Zr(N(CH3)2)2Cp adsorbed on Al-terminated D023-ZrAl3(110)
functional: rev-vdW-DF2
shortest adsorbate-to-substrate Zr–Al bond distance: 2.98 Å
shortest adsorbate-to-substrate N–Al bond distance: 1.96 Å
longest zirconium-nitrogen bond length in the adsorbate: 2.42 Å
longest carbon-nitrogen bond length in the adsorbate: 1.48 Å
longest zirconium-carbon bond length in the adsorbate: 2.54 Å
r_max(C–C), adsorbate-internal bonds: 1.42 Å